Ir3Cu2 [R-3m], Fe substituting for Ir (next to 6 Cu and 6 Ir), 1 in 21
functional: BEEF-vdW
N(E) within ~0.4 eV of EF: 0.871 states/eV per atom
spin polarisation near the Fermi level: -4.22 %
net μ_spin per cell: 3.99 μB
highest spin magnetic moment among all atomic sites: 2.684 μB